We ran PET-OMAD-S (machine-learned potential) on Pt₂YMg₄ (space group #136) (remark: without LO-TO splitting) and found that its highest zone-center phonon frequency is 364 cm⁻¹.